{"compound": "CaIrSn", "system": "slab model of the (100) surface, ~11 Å thick, indexed on the ordered crystal's axes, outermost Ca replaced by La", "method": "rVV10", "work function Φ [eV]": 3.3}
{"compound": "Y2ZnIn", "system": "slab model of the (110) surface, t ≈ 10 Å, outermost In atoms replaced with Sn", "method": "PBEsol", "work function Φ [eV]": 3.7}
{"compound": "Au3Ag3Ga", "space_group": "P63/m", "system": "(10-10) surface, 13.1 Å film", "method": "HSE06", "work function Φ [eV]": 4.5}
{"compound": "CaAu3Zn3", "space_group": "P63/m, No. 176", "system": "(0001) facet, 4.2 Å thick film", "method": "PBEsol", "work function Φ [eV]": 3.6}
{"compound": "Hf2Zn", "space_group": "I4/mmm", "system": "(100) surface, 6.4 Å film", "method": "PBEsol", "work function Φ [eV]": 4.0}
{"compound": "ScZrP2", "space_group": "P4/mmm, No. 123", "system": "(1 1 0) facet, 5.2 Å thick film", "method": "PBEsol", "remark": "doubtful", "work function Φ [eV]": 3.9}
{"compound": "YIrSi", "space_group": "Pnma, No. 62", "system": "(0 1 0) facet, 6.3 Å thick film", "method": "PBEsol", "work function Φ [eV]": 4.0}
{"compound": "Ti2Al3", "space_group": "I4/mmm, No. 139", "system": "(1 0 0) facet, 5.6 Å thick film", "method": "r2SCAN", "work function Φ [eV]": 3.6}
{"compound": "GeSbTe3", "system": "substitutional Se impurity at the Sb site (Se_Sb) in a sheet, 1/8 substitution", "method": "r2SCAN", "work function Φ [eV]": 5.0}
{"compound": "Nb5Al3", "space_group": "I4/mcm, No. 140", "system": "(1 0 1) facet, 6.8 Å thick film", "method": "PBEsol", "work function Φ [eV]": 4.4}
{"compound": "Nb3In", "space_group": "P4/mmm, No. 123", "system": "(1 1 0) facet, 7.2 Å thick film", "method": "r2SCAN+SOC", "work function Φ [eV]": 4.6}
{"compound": "Ti3MoRh2", "space_group": "P-3m1, No. 164", "system": "(10-10) facet, 3.8 Å thick film", "method": "HSE06", "work function Φ [eV]": 3.8}
{"compound": "Mg2RuIn", "space_group": "P63/mmc, No. 194", "system": "(0001) facet, 4.2 Å thick film", "method": "rev-vdW-DF2", "work function Φ [eV]": 3.5}
{"compound": "BaLaTe2", "space_group": "R-3m, No. 166", "system": "(10-10) facet, 5.4 Å thick film", "method": "PBEsol", "work function Φ [eV]": 3.0}
{"compound": "MgCu4P2", "space_group": "P42/mnm, No. 136", "system": "(0 0 1) facet, 7.4 Å thick film", "method": "r2SCAN", "remark": "doubtful", "work function Φ [eV]": 5.1}
{"compound": "ordered Hf0.5Ti0.5N", "space_group": "P63/mmc, No. 194", "system": "(11-20) facet, 6.1 Å thick film", "method": "mBEEF", "work function Φ [eV]": 3.5}
{"compound": "CaMgYZn", "system": "slab model of the (110) surface, thickness: approx. 10 Å", "method": "r2SCAN", "work function Φ [eV]": 3.2}
{"compound": "Y2Zr2N3", "space_group": "C2/m", "system": "(001) surface, 16.6 Å film", "method": "HSE06", "work function Φ [eV]": 3.6}
{"compound": "TaAu", "space_group": "P4/mmm, No. 123", "system": "(1 0 1) facet, 11.8 Å thick film", "method": "PBEsol", "work function Φ [eV]": 4.7}
{"compound": "CaRhSn2", "space_group": "Cmcm, No. 63", "system": "(0 0 1) facet, 7.5 Å thick film", "method": "SCAN+rVV10", "remark": "doubtful", "work function Φ [eV]": 4.1}
{"compound": "Zr2AgAl2", "space_group": "P4/mbm", "system": "(100) surface, 6.6 Å film", "method": "HSE06", "work function Φ [eV]": 3.8}
{"compound": "SrMgTiPt2", "space_group": "I-4m2, No. 119", "system": "(1 0 0) facet, 6.4 Å thick film", "method": "PBEsol", "work function Φ [eV]": 3.5}
{"compound": "Fe2Co3Ni2", "space_group": "C2/m", "system": "(100) surface, 11.5 Å film", "method": "HSE06", "work function Φ [eV]": 3.9}
{"compound": "L12 Fe3Ni", "system": "(1 1 1) facet, 8.0 Å thick film", "method": "r2SCAN", "work function Φ [eV]": 5.1}
{"compound": "Ti4MoCo3", "space_group": "P4/mmm, No. 123", "system": "(1 1 0) facet, 4.3 Å thick film", "method": "HSE06", "work function Φ [eV]": 4.3}
{"compound": "MgScAu2", "space_group": "Fm-3m, No. 225", "system": "(1 1 0) facet, 14.0 Å thick film", "method": "r2SCAN", "work function Φ [eV]": 3.8}
{"compound": "Zr3S5Te", "system": "substitutional Sb impurity at the S site (Sb_S) (site 1 of 2) in a sheet, 1/20 substitution", "method": "WC", "work function Φ [eV]": 5.7}
{"compound": "Sc2RuNi", "space_group": "Fm-3m, No. 225", "system": "(1 1 0) facet, 4.4 Å thick film", "method": "r2SCAN", "work function Φ [eV]": 3.7}
{"compound": "Fe5Co3PtNi", "space_group": "P4mm, No. 99", "system": "(1 1 0) facet, 3.8 Å thick film", "method": "r2SCAN", "work function Φ [eV]": 4.8}
{"compound": "ε-Ag3Sn", "space_group": "Pmmn, No. 59", "system": "(1 0 0) facet, 9.6 Å thick film", "method": "PBEsol", "remark": "doubtful", "work function Φ [eV]": 4.5}
{"compound": "TiAu2Zn2", "space_group": "Cmcm, No. 63", "system": "(0 1 0) facet, 8.6 Å thick film", "method": "vdW-DF-cx", "work function Φ [eV]": 3.7}
{"compound": "MoPt5Cu4", "space_group": "P4/mmm", "system": "(101) surface, 5.4 Å film", "method": "PBEsol", "work function Φ [eV]": 5.1}